First-principles data

At the SevenNet-l3i5 (machine-learned potential) level, AlC2Cr4Ge (P-6m2, hexagonal) shows a single-crystal elastic constant C44 of 36.70 GPa, a Poisson's ratio (Voigt–Reuss–Hill average) of 0.357, a polycrystalline longitudinal sound velocity of 5.837 km s⁻¹, a transverse sound velocity vt of the polycrystalline aggregate of 2.756 km s⁻¹ and a Debye characteristic temperature from elastic data of 413.3 K.
According to PET-OMat-S (machine-learned potential), magnesium beryllium lead phosphide (MgBePb2P4) (I-4, tetragonal) has a single-crystal elastic constant C44 of 39.00 GPa, a Poisson's ratio (Voigt–Reuss–Hill average) of 0.279, a polycrystalline longitudinal sound velocity of 4.387 km s⁻¹, a transverse sound velocity vt of the polycrystalline aggregate of 2.430 km s⁻¹ and a Debye characteristic temperature from elastic data of 279.6 K.
At the PET-OMat-S (machine-learned potential) level, zirconium platinum silicide (Zr2PtSi2) (P4/mbm, tetragonal) shows a single-crystal elastic constant C44 of 108.7 GPa, a Poisson's ratio (Voigt–Reuss–Hill average) of 0.283, a polycrystalline longitudinal sound velocity of 5.573 km s⁻¹, a transverse sound velocity vt of the polycrystalline aggregate of 3.066 km s⁻¹ and a Debye characteristic temperature from elastic data of 396.0 K.
According to PET-OMat-S (machine-learned potential), TaAu2Cu intermetallic (P4/mmm, tetragonal) has a single-crystal elastic constant C44 of 78.75 GPa, a Poisson's ratio (Voigt–Reuss–Hill average) of 0.364, a polycrystalline longitudinal sound velocity of 3.638 km s⁻¹, a transverse sound velocity vt of the polycrystalline aggregate of 1.683 km s⁻¹ and a Debye characteristic temperature from elastic data of 222.8 K.
According to MACE-MPA-0 (machine-learned potential), Ag3O3P (R3c, rhombohedral) has a single-crystal elastic constant C44 of 8.52 GPa, a highest Γ-point phonon frequency of the simulation cell of 801.5 cm-1, a Poisson's ratio (Voigt–Reuss–Hill average) of 0.404, a polycrystalline longitudinal sound velocity of 3.680 km s⁻¹, a transverse sound velocity vt of the polycrystalline aggregate of 1.475 km s⁻¹ and a Debye characteristic temperature from elastic data of 206.2 K.
According to EAM (force field), PdAu4 intermetallic (I4/m, tetragonal) has a single-crystal elastic constant C44 of 48.18 GPa, a highest Γ-point phonon frequency of the simulation cell of 135.7 cm-1, a Poisson's ratio (Voigt–Reuss–Hill average) of 0.413, a polycrystalline longitudinal sound velocity of 3.449 km s⁻¹, a transverse sound velocity vt of the polycrystalline aggregate of 1.328 km s⁻¹ and a Debye characteristic temperature from elastic data of 176.1 K.
At the MACE-MPA-0 (machine-learned potential) level, Mn2Fe4Pt3Ni3 intermetallic (P4mm, tetragonal) shows a single-crystal elastic constant C44 of 115.6 GPa and a Poisson's ratio (Voigt–Reuss–Hill average) of 0.300.
According to PBEsol, BaZnS2 (P42/m) has a single-crystal elastic constant C44 of 18.95 GPa, a Poisson's ratio (Voigt–Reuss–Hill average) of 0.285, a polycrystalline longitudinal sound velocity of 3.770 km s⁻¹, a transverse sound velocity vt of the polycrystalline aggregate of 2.069 km s⁻¹, a Debye characteristic temperature from elastic data of 219.6 K and a mh* (harmonic average over directions) of 0.783 m_e.
According to PET-MAD-S 1.6 (machine-learned potential), TlAlPo2 (I4/mcm) has a single-crystal elastic constant C44 of 12.52 GPa, a Poisson's ratio (Voigt–Reuss–Hill average) of 0.289, a polycrystalline longitudinal sound velocity of 2.214 km s⁻¹, a transverse sound velocity vt of the polycrystalline aggregate of 1.205 km s⁻¹ and a Debye characteristic temperature from elastic data of 122.7 K.
At the PET-OMat-S (machine-learned potential) level, CaGa2N4Si (I-42m, tetragonal) shows a single-crystal elastic constant C44 of 117.5 GPa, a Poisson's ratio (Voigt–Reuss–Hill average) of 0.292, a polycrystalline longitudinal sound velocity of 7.140 km s⁻¹, a transverse sound velocity vt of the polycrystalline aggregate of 3.871 km s⁻¹ and a Debye characteristic temperature from elastic data of 560.6 K.
At the PET-OMat-S (machine-learned potential) level, Ba4CuZn intermetallic (P4/mmm, tetragonal) shows a single-crystal elastic constant C44 of 7.00 GPa, a Poisson's ratio (Voigt–Reuss–Hill average) of 0.245, a polycrystalline longitudinal sound velocity of 2.417 km s⁻¹, a transverse sound velocity vt of the polycrystalline aggregate of 1.404 km s⁻¹ and a Debye characteristic temperature from elastic data of 133.5 K.
According to EAM (force field), CoPtNiAl intermetallic (R3m, rhombohedral) (remark: doubtful: it relaxed to a cell whose proportions differ from the given one's by over 8%) has a single-crystal elastic constant C44 of 47.05 GPa, a Poisson's ratio (Voigt–Reuss–Hill average) of 0.358, a polycrystalline longitudinal sound velocity of 4.569 km s⁻¹, a transverse sound velocity vt of the polycrystalline aggregate of 2.147 km s⁻¹ and a Debye characteristic temperature from elastic data of 304.8 K.
According to PET-OMat-S (machine-learned potential), Fe3RhCo2 intermetallic (P4/mmm, tetragonal) has a single-crystal elastic constant C44 of 109.7 GPa, a Poisson's ratio (Voigt–Reuss–Hill average) of 0.323, a polycrystalline longitudinal sound velocity of 5.485 km s⁻¹, a transverse sound velocity vt of the polycrystalline aggregate of 2.805 km s⁻¹ and a Debye characteristic temperature from elastic data of 406.3 K.
At the EAM (force field) level, TiCoAl intermetallic (P63/mmc, hexagonal) (remark: doubtful: it relaxed to a cell whose proportions differ from the given one's by over 8%) shows a single-crystal elastic constant C44 of 7.83 GPa, a Poisson's ratio (Voigt–Reuss–Hill average) of 0.402, a polycrystalline longitudinal sound velocity of 4.918 km s⁻¹, a transverse sound velocity vt of the polycrystalline aggregate of 1.995 km s⁻¹ and a Debye characteristic temperature from elastic data of 271.2 K.
According to PET-OMAD-S (machine-learned potential), V8Sn (I4/mmm) has a single-crystal elastic constant C44 of 41.47 GPa, a Poisson's ratio (Voigt–Reuss–Hill average) of 0.367, a polycrystalline longitudinal sound velocity of 5.612 km s⁻¹, a transverse sound velocity vt of the polycrystalline aggregate of 2.571 km s⁻¹ and a Debye characteristic temperature from elastic data of 358.9 K.
According to PET-OMat-S (machine-learned potential), Al2Cu3ScSe8Si (P-4, tetragonal) has a single-crystal elastic constant C44 of 26.53 GPa, a highest Γ-point phonon frequency of the simulation cell of 404.7 cm-1, a formation energy referenced to the P-4 phases of Cu3Sc3SiSe8 and Cu3Al3SiSe8 of 4.257 meV atom⁻¹, a Poisson's ratio (Voigt–Reuss–Hill average) of 0.326, a polycrystalline longitudinal sound velocity of 4.147 km s⁻¹ and a transverse sound velocity vt of the polycrystalline aggregate of 2.108 km s⁻¹.